Simulation summary

Q: What does DFT-PBEsol give for FePt2Ni (space group P4/mmm) (+1% biaxial strain in the (001) plane)?
A: The min. optical phonon freq. at Γ (imag. as negative) is 106.0 1/cm.

Q: What does DFT-r2SCAN give for ZnCd2STe2 (space group P3m1)?
A: The ΔEf is -0.55 eV/atom.

Task: estimate the GFN1-xTB (tight binding) result for Si3C (space group P-4m2) (+1.6% biaxial strain in the (001) plane).
Answer: mean density of states in a window of roughly ±0.2 eV centred on EF 0.123 states/eV per atom, elastic strain energy 4.931 meV/atom and average in-plane stress (σxx + σyy)/2 (tensile > 0) 3.107 GPa

Task: estimate the MACE-MPA-0 (machine-learned potential) result for LaGaOSeS (space group P2_1/m).
Answer: bulk modulus B 71 GPa

Task: estimate the mBEEF result for AlW4 (space group I4/m).
Answer: mean density of states in a window of roughly ±0.2 eV centred on EF 0.466 states/eV per atom

Task: estimate the PET-OMat-S+D3(BJ) (machine-learned potential) result for CaFeOS (space group P2_1) (+2.4% biaxial strain in the (100) plane, other dimensions held).
Answer: maximum zone-centre phonon frequency ω_max of the modelled cell 518.4 1/cm, elastic strain energy 10.45 meV/atom and average in-plane stress (σxx + σyy)/2 (tensile > 0) 3.675 GPa

Q: What does DFT-HSE06 give for La2In2O2Se3S (space group Pmc2_1)?
A: The atomic volume is 21.4 Å3/atom.

Q: What does GAM give for CdB2SiO6 (space group R-3) (on the lattice of CdB2GeO6)?
A: The ε∞ (isotropic average) is 3.349, the static refractive index n(0) averaged over directions is 1.830 and the birefringence (ne − no) is -0.105.

Task: estimate the DFT-HSE06 result for Ga3AlSb2P2 (space group Cmm2).
Answer: calculated Eg 0.96 eV

Task: estimate the DFT-PBEsol result for Ba2ZrPtO6 (space group Fm-3m) (remark: doubtful).
Answer: hole effective mass (harmonic mean over directions) 1.851 m₀

Q: What does PET-OMat-S+D3(BJ) (machine-learned potential) give for ScTaO4 (space group C2/c) (-2.4% biaxial strain in the (001) plane)?
A: The min. optical phonon freq. at Γ (imag. as negative) is 117.0 1/cm.

Task: estimate the DFT-PBEsol result for ordered Si0.5Ge0.125Sn0.375 (space group Cmm2).
Answer: bulk modulus B 65 GPa

Q: What does DFT-HSE06 give for ScSbTi4O11 (space group Cm)?
A: The calculated Eg is 2.92 eV.

Task: estimate the DFT-HSE06 result for YTiCu (space group P4/nmm).
Answer: atomic volume 20.3 Å3/atom

Q: What does DFT-HSE06 give for Co2MnNiB2 (space group Fmm2) (+1.5% shear strain between [001] and [100])?
A: The mean density of states in a window of roughly ±0.2 eV centred on EF is 0.141 states/eV per atom, the spin polarisation in the vicinity of the Fermi level is 63.43 %, the maximum local spin moment is 3.631 Bohr magnetons, the elastic strain energy is 0.879 meV/atom and the τ_shear is 2.043 GPa.

Task: estimate the DFT-HSE06 result for HfZrPtSe6 (space group P3m1) (-0.5% biaxial strain in the (0001) plane).
Answer: calculated Eg 0.56 eV